When LaZnGa (Ima2, orthorhombic) is calculated with rMS-RPBEl (remark: doubtful: it includes the strain energy of another functional's geometry), the E − E(Imm2) is 6.47 meV atom⁻¹.